Crystal & Space group & System & Functional & Conduction-band effective mass [mₑ] \\
\hline
orthorhombic ordered W0.75Mo0.25S2 & #44 & +2% (010) biaxial strain, out-of-plane dimension fixed & GFN1-xTB (tight binding) & 0.70 \\
orthorhombic SrCdOTe & #63 & - & PBE & 0.09 \\